Computed values

## AgInTe$_2$ (silver indium telluride) in P$\bar{4}$m2, at 300 K
r²SCAN+rVV10 results
lattice thermal conductivity: 1.7 W/(m K)
isotopically pure lattice thermal conductivity: 1.7 W/(m K)
lattice thermal conductivity in 100 nm grains: 1.2 W/(m K)
lattice thermal diffusivity: 1.4 mm²/s
isochoric heat capacity: 1.21 MJ/(m³ K)
heat capacity weighted anharmonic linewidth percent of frequency: 4.3
lab value: AgInTe2 (chalcopyrite, I-42d): thermal conductivity 0.015 W/(cm K)